DFT results

- V2Mn4Ga3 (space group P-3m1): r2SCAN net magnetic moment μ 0.00 μB per atom
- BaCu2HfS4 (space group I222): HSE06 calculated minimum direct band gap 2.53 eV, calculated band gap with SOC 2.32 eV, calculated direct gap Eg,dir with spin-orbit coupling included 2.49 eV
- Hf4Al3 (space group P6/mmm): r2SCAN density of states at the Fermi level 0.33 per eV per atom
- Cu3SeS (space group P63mc): r2SCAN L* (CIELAB colour) 52, CIELAB red-green coordinate a* -10, yellowness (b*) -7, C*ab 13
- PdCu4Au (space group F-43m): r2SCAN ΔHf -0.03 eV per atom
- KAlF4 (space group P4/mmm): r²SCAN shifted to the HSE06 gap no(589 nm) 1.38, refractive index nc at 589 nm 1.37
- Ni5Pt2 (space group C2/m): r2SCAN product of resistivity and electron mean free path along the least favourable axis 8.35 ×10⁻¹⁶ Ω m², degree of spin polarization of the current 27 %
- LiZn4As3 (space group R-3m): r2SCAN atomic volume 19.0 Å^3/atom